Simulation summary

[SCAN] monoclinic NaOH (space group P21/m), (010) surface, 8.4 Å film: EA = 1.3 eV
[PBEsol] Ga3Se2S, sheet (remark: doubtful): EA = 3.8 eV
[HSE06] monoclinic Bi3SbTe6 (space group Pm, no. 6), free-standing 2D crystal, layer number N = 1: EA = 4.2 eV
[vdW-DF-cx] rhombohedral GeBi2Te4 (space group R-3m, no. 166), free-standing 2D crystal, layer number N = 1: EA = 4.1 eV